{"formula": "SC16 GaAs", "sg": "Pa-3", "case": "Mo substituting for Ga, 1 in 16", "xc": "HSE", "remark": "doubtful: the moment doesn't fit the electron count, so bands are partly filled on this k-mesh", "theoretical widest band gap in the vicinity of the Fermi level [eV]": 0.463, "theoretical highest occupied to lowest unoccupied eigenvalue gap [eV]": 0.000, "net spin magnetic moment per cell [μB]": 2.75, "highest spin magnetic moment among all atomic sites [μB]": 2.254, "experiment": "undoped GaAs (cubic (Td)): band gap 1.5 eV (single crystal, direct)"}
{"formula": "trigonal Ba3HfTi2O9", "sg": "P-3m1", "xc": "HSE", "theoretical widest band gap in the vicinity of the Fermi level [eV]": 3.702, "theoretical highest occupied to lowest unoccupied eigenvalue gap [eV]": 3.702}